Calculated properties

[LAK on r2SCAN+rVV10 geometries] 2H-WS2 (P63/mmc) with Nb on 2% of the W sites (3.7×10²⁰ cm⁻³), bulk layered crystal, periodic array of neutral dopants, at the undoped r2SCAN+rVV10 lattice, no spin-orbit coupling (remark: not checked against measurements): dopant scattering potential for holes (rms matrix element times cell volume, between states 0.46 Å⁻¹ apart and 0.34 eV from the band edge) = 110 eV Å³
[PBE0-D3(BJ)//ωB97X-D3(BJ)] gas-phase dissociative ionization e⁻ + InH2(SMe) → InH2⁺ + SMe + 2 e⁻ (remark: not checked against measurements): thermochemical threshold energy at 0 K = 9.75 eV
[HSE06 on r2SCAN+rVV10 geometries] Zn-Si co-doped wurtzite AlN with 8.33% Zn and 8.33% Si on the cation sites, (0001)-oriented film at -2% epitaxial strain, biaxial, one Al40Zn4Si4N48 special quasirandom structure, uniform switching through the hexagonal layered (h-BN-type) phase (remark: not checked against measurements): switching barrier = 608.7 meV per formula unit
[ωB97X-D3(BJ)] gaseous Ru(OMe)⁻, quintet, anion of: methoxoruthenium (remark: a ground state's spin is unsure): zero-point energy = 1.075 eV, lowest harmonic wavenumber = 61 cm-1, highest harmonic wavenumber = 2948 cm-1
[r²SCAN] CuAl2 [I4/mcm], free-standing 2.83 nm thick (110) film, 27 atomic layers, both faces Al-terminated and cut 0.77 Å above the next Cu layer, 300 K, current along [001], by projection on atomic spheres: share of the ballistic conductance (layer 13 from the top, Al) = 1.6 %, share of the ballistic conductance (layer 14 from the top, Cu) = 8.0 %
[ωB97M-V//ωB97X-D3(BJ)] electron-impact polar dissociation of ZnS gas to S⁻ + Zn⁺ (remark: not checked against measurements): thermochemical threshold energy at 0 K = 8.64 eV
[HSE] rhombohedral Bi2Te3 [R-3m], Cr on Bi's site, with the pure elements as reservoirs (remark: a hybrid suits this metal reservoir poorly; not checked against measurements): formation energy with Fermi level in mid gap = -0.33 eV, most stable charge with Fermi level in mid gap = 0.00 e, formation energy with Fermi level at valence band top (charge 0) = -0.33 eV, formation energy with Fermi level at valence band top (charge -1) = 0.23 eV
[RPBE + transition-state theory with r2SCAN vibrations] AlMo3 [#223], Al_Mo–V_Mo defect complex (remark: the same calculation in r2SCAN missed its lab check on diffusion in compounds): log10 of the defect's own diffusion coefficient in cm²/s at 300 °C = -27.8
[r2SCAN on HSE06 geometries] GaInO4Zn [#10], P_O, Ga and Zn ordered in rows, charge +2, spin 1/2, on the O site with 2 Ga and 2 Zn at a mean 2.03 Å, about C1 symmetry, nucleus: O with 1 Ga at 1.96 Å and 3 In at 2.18 to 2.33 Å, 2.77 Å from the atom with the most spin (remark: this charge is never the stable one): quadrupole coupling eQVzz/h of ¹⁷O = -1.59 MHz, net spin on the atom (in its Voronoi cell) = 0.041 electrons
[r²SCAN] O interstitial in amorphous In-Ga-Zn-O (In:Ga:Zn = 5:1:3), charge -1, with O bonded to Ga at 2.01 Å, Zn at 2.02 Å, In at 2.12 Å, In at 2.14 Å (remark: a learned potential made the glass): Bader charge of that O = -1.28 e
[HSE06 ΔSCF] SiO2/GaN stack with interfaces on the polar GaN faces, Si atom (bonded to 3 O at 1.55 to 1.64 Å and 1 N at 1.78 Å; 1.1 Å into the amorphous SiO2 from the interface at the N face (000-1) of GaN) in a stack (remark: atoms' shifts narrowly missed their lab check; one small model of the interface; the frozen core made Si's shifts 12% too large in test molecules): core-level Si 2p binding-energy shift (relative to the mean line inside the amorphous SiO2) = -0.80 eV
[harmonic transition-state theory on r2SCAN+rVV10//rev-vdW-DF2] the reaction Mo((CH3)3CN)2(HN(CH3)2)(NH)* → Mo((CH3)3CN)2(NH)* + HN(CH3)2* on Mo/N-terminated β-Mo2N(001) (remark: the same calculation in rev-vdW-DF2 missed its lab check on barriers): log10 of the forward rate constant in s⁻¹ (200 °C) = 10.5, log10 of the forward rate constant in s⁻¹ (300 °C) = 10.9, log10 of the forward rate constant in s⁻¹ (400 °C) = 11.2, log10 of the backward rate constant in s⁻¹ (300 °C, per site at unit coverages) = 2.4
[RPBE ΔSCF on r2SCAN+rVV10 geometries] Mo(110)-(2×1) with 0.5 ML of O in threefold hollow sites, surface O atom (bonded to 3 Mo, and to Si of the adsorbate; 0.3 Å above the adsorbate-free surface's top heavy atom) beside reacted SiH3(NiPr2) (split into C6H16NSi (on O) and H (on Mo)), coverage = 0.89/nm2 (remark: its lab check passed, but had no case like this; other products may be lower): core-level O 1s binding energy (from the Fermi level, calibrated to one measured line) = 531.43 eV
[PBEsol on rescaled r2SCAN geometries] Ru [P63/mmc], free-standing 1.21 nm diameter [2-1-10] nanowire, 23 atoms per repeat, 300 K, current along the wire (remark: not checked against measurements; functionals differ widely on its moments; its moments gain little, and may vanish with more k-points): ballistic conductance (Fermi level shifted by -0.2 eV) = 19.6 G₀, ballistic conductance (Fermi level shifted by -0.1 eV) = 20.0 G₀, ballistic conductance (Fermi level shifted by +0.1 eV) = 22.1 G₀, ballistic conductance (Fermi level shifted by +0.2 eV) = 23.2 G₀
[r²SCAN] H interstitial near the amorphous Al2O3/amorphous InGaZn4O7 interface, 4.5 Å from interface 1 in a-Al2O3, bonded to 1 O for q = +1 and to 2 Al for q = -1 (remark: one site in one model; shallow levels aren't counted): stable charge across the gap of amorphous InGaZn4O7 = 1 e
[GGA-PBEsol] P21/c HfO2 co-doped with 6.25% Y and 3.12% Ce on the cation sublattice, charge-compensated by vacancies on 1.56% of O sites, zero stress, one Hf29Y2CeO63 special quasirandom structure (SQS): shortest edge of the pseudocubic cell = 5.127 Å, middle edge of the pseudocubic cell = 5.196 Å, longest edge of the pseudocubic cell = 5.289 Å
[RPBE on rescaled r2SCAN geometries] TiSi [Pnma], free-standing 0.65 nm thick (100) film, 8 atomic layers, both faces Ti-terminated and cut 0.86 Å above the next Si layer (remark: not checked against measurements): excess energy over the bulk crystal (0 K) = 0.605 eV/atom, excess energy per nominal surface area (0 K) = 2.09 J/m²
[ωB97X-D3(BJ)] gaseous BH⁻, doublet, anion of: boron monohydride (remark: more diffuse functions might bind the anion more): Hirshfeld charge on the B atom = -0.81 e, Hirshfeld charge on the H atom = -0.19 e, Hirshfeld spin population on the B atom = 0.93, Hirshfeld spin population on the H atom = 0.07
[B3LYP-D4/C-PCM] third transition structure along the Si–N scission pathway for the aqueous reaction of H3PO4 with silicon nitride modeled as a Si(OH)2F-NHSiH3 cluster, 3 further explicit waters, etchant at 1 mol/L, associative path; at this point: Si-N breaks: Si-N distance (bond to the leaving group) = 2.446 Å, magnitude of the imaginary frequency = 157 cm-1
[DFT-LDA] PbTiO3 in its perovskite form, (001) film at +1% biaxial strain, space group Amm2 (remark: not checked against measurements): strain energy relative to the stress-free cell = 17.7 meV per formula unit, mean in-plane stress (positive if tensile) = 1.5 GPa
[optB88-vdW on rev-vdW-DF2 geometries] anatase-type TiO2 with a clean exposed (101) plane, ordered monolayer of the alcohol C18H38O (R-OH → RO* + H*, R = octadecyl, H* on a surface anion), 5.17 molecules/nm², 2 per cell (remark: not checked against measurements; protons moved, so the layer isn't quite the equation's product): reaction energy per molecule (from the uncoated surface and the gas, negative if favourable) = -3.14 eV
[HSE06 + Boltzmann transport with a constant relaxation time] GeOsZr [#189], r²SCAN geometry (remark: the same calculation in r2SCAN missed its lab check on Hall coefficients for a constant mean free path; a component's sign depends on the scattering that is assumed; so anisotropic that a polycrystal's value can lie far from the mean): ordinary weak-field Hall coefficient at 295 K (negative if electron-like) (field along a) = 0.891 ×10⁻¹⁰ m³/C, ordinary weak-field Hall coefficient at 295 K (negative if electron-like) (field along c) = -20.2 ×10⁻¹⁰ m³/C, ordinary weak-field Hall coefficient at 295 K (negative if electron-like) (averaged over directions) = -6.14 ×10⁻¹⁰ m³/C
[r²SCAN] 4H-CSi, Pb_Si, 4H polytype, Si(h) site, q = 0: displacement of Pb from the lattice site = 0.01 Å
[ωB97M-V//ωB97X-D3(BJ)] gas-phase dissociation MoO2Et → Mo(O)Et + O (remark: not checked against measurements): bond dissociation energy at 0 K = 6.65 eV